Compound & Symmetry & System & Theory & Remark & Result \\
\hline
BeCl3Cs(110) surface & C2/m & d_slab = 7.0 Å & DFT-HSE06 & - & calculated VBM–CBM gap 6.4 eV \\
ordered Hf0.5Zr0.5Ir3Ge4 & Cm & - & DFT-r2SCAN & - & V/N 17 Å³/atom \\
BiIn2IrO8 & Cmmm & - & DFT-PBEsol & not the ground state & ΔEf -1.2 eV atom⁻¹ \\
ramsdellite titania & - & arsenic-for-oxygen substitution (site 1 of 2), site fraction 1/16 & DFT-PBEsol & - & substitution energy E_sub 6.8 eV \\
Ag4LaMg5 & P4/mmm & - & r²SCAN+D3(BJ)+SOC & - & density of states N(E) averaged over approximately EF ± 0.2 eV 0.470 states/eV per atom \\
GaGe3Ni4Sc2 & P-4m2 & zinc-for-gallium substitution, site fraction 1/4 & DFT-HSE06 & - & density of states N(E) averaged over approximately EF ± 0.4 eV 0.454 states/eV per atom \\
Co3SnTa2 & - & (10-10) slab, ca. 13 Å thick, in the ordered crystal's own setting, outermost Co sites occupied by Ni & DFT-HSE06 & - & density of states N(E) averaged over approximately EF ± 0.2 eV 0.694 states/eV per atom \\
AgF5Fr(100) surface & C2/m & d_slab = 13.3 Å & DFT-r2SCAN & - & average nearest-neighbour interatomic distance 2.130 angstrom; separation of the film's two opposite outermost atomic planes 11.44 angstrom; smallest interatomic separation 1.908 angstrom \\
CuFePd2(110) surface & P4/mmm & d_slab = 7.7 Å & DFT-PBEsol & - & electron work function 4.9 eV \\
AlAu3Ga4Y2 & C222 & zirconium-for-yttrium substitution, site fraction 1/6 & DFT-r2SCAN & - & length of lattice vector a 5.746 angstrom; length of lattice vector b 5.773 angstrom; c-axis length 11.43 angstrom; average bond length at the dopant site (16 nearest neighbors) 3.318 angstrom; atomic volume change ΔΩ/Ω0 -1.351 % \\
Co3Sn7 & Im-3m & - & DFT-r2SCAN & - & length of lattice vector a 9.167 angstrom \\
alpha-quartz silicon dioxide(0001) surface & P3_221 & d_slab = 7.3 Å & DFT-r2SCAN & - & average nearest-neighbour interatomic distance 1.577 angstrom; separation of the film's two opposite outermost atomic planes 6.478 angstrom; smallest interatomic separation 1.513 angstrom \\
SrPdP & P213 & (001) surface, 9.5 Å film & r²SCAN+SOC & - & electron work function 3.5 eV \\
Ge6MoTi2 & C222 & - & rMS-RPBEl & - & calculated VBM–CBM gap 0.0 eV \\
Al3Ga4P7 & Imm2 & germanium-for-gallium substitution (site 1 of 2), site fraction 1/8 & DFT-r2SCAN & - & substitution energy E_sub 1.9 eV \\
ordered PtS0.5SeTe0.5 & Pm & neutral selenium-site vacancy (site 4 of 4), 24 atoms per supercell & DFT-r2SCAN & - & density of states N(E) averaged over approximately EF ± 0.4 eV 0.309 states/eV per atom \\
As2In5N2P & Imm2 & - & DFT (LDA) & doubtful: it includes the strain energy of another functional's geometry & ΔEf -0.1 eV atom⁻¹ \\
Ge2LaRu2Sr & P4mm & zinc-for-germanium substitution (site 1 of 2), site fraction 1/8 & r²SCAN+SOC & - & density of states N(E) averaged over approximately EF ± 0.4 eV 0.577 states/eV per atom \\
IrRh2Ni5 & I4/mmm & - & DFT-PBEsol & - & V/N 12 Å³/atom \\
bismuth orthovanadate (BiVO4) & Pbcn & (010)-oriented surface, d_slab = 11.9 Å & HISS & - & ionization energy 8.9 eV \\
Co4Ge4Sn2Y(001) surface & I-42m & d_slab = 12.5 Å & SevenNet-l3i5 (machine-learned potential) & - & surface energy γ 0.8 J/m^2 \\
AsIn7Sb6 & R3m & neutral antimony-site vacancy (site 4 of 6), 42-atom cell, μi = μi(pure element) & DFT-HSE06 & doubtful: it includes the strain energy of another functional's geometry & formation enthalpy 2.8 eV \\
TaSiP & - & (100) film, about 8 Å thick (on the ordered crystal's own axes) & DFT (LDA) & - & electron work function 4.9 eV \\
zinc(II) selenide (ZnSe) & P4_2/mnm & (110)-oriented surface, d_slab = 12.1 Å & DFT-r2SCAN & - & average nearest-neighbour interatomic distance 2.354 angstrom; separation of the film's two opposite outermost atomic planes 11.48 angstrom; smallest interatomic separation 2.255 angstrom \\
andalusite (Al2O5Si) & - & mercury-for-aluminum substitution (5-fold site), site fraction 1/8 & DFT-PBEsol & - & total spin magnetic moment of the cell 1 Bohr magnetons; max. atomic spin moment ms 0.268 Bohr magnetons \\
Mg4Au2Sn & R-3m & In substituting for Sn, 1 in 4 & DFT-r2SCAN & - & density of states N(E) averaged over approximately EF ± 0.4 eV 0.320 states/eV per atom \\
ordered GeHf0.5Ti0.5O3(11-20) surface & R3m & d_slab = 11.2 Å & DFT-HSE06 & - & calculated VBM–CBM gap 2.4 eV \\
Y3Zr2N4 & P-3m1 & neutral Y vacancy (6-fold site), 36-atom cell, from the pure elements & DFT-r2SCAN & - & formation enthalpy 4.2 eV \\
C3N3NbTi5 & P3m1 & phosphorus-for-nitrogen substitution (site 3 of 3), site fraction 1/12 & r²SCAN+D3(BJ)-ATM & - & substitution energy E_sub 3.6 eV \\
Cr2FePtZr8 & C222 & - & optPBE-vdW & - & density of states N(E) averaged over approximately EF ± 0.4 eV 1.345 states/eV per atom; degree of spin polarisation around EF -1.00 % \\
TaRh3 & P63/mmc & (10-10) surface, 9.5 Å film & DFT-r2SCAN & - & electron work function 4.4 eV \\
W2Al & - & (11-20) film, about 13 Å thick ({110} on the underlying cubic axes) & DFT-PBEsol & - & length of lattice vector a 2.708 angstrom; length of lattice vector b 7.666 angstrom; average nearest-neighbour interatomic distance 2.627 angstrom; thickness excluding van der Waals radii 11.30 angstrom \\